Calculated properties

Calculations on cubic Rh2FeAl (Fm-3m, #225) with DFT-r2SCAN yield a density ρ of 8.99 g cm⁻³, an energy above the lowest-energy combination of other phases of -14 meV atom⁻¹, an atomisation energy per atom of 5.51 eV/atom and a DOS at the Fermi level of 0.95 per eV per atom.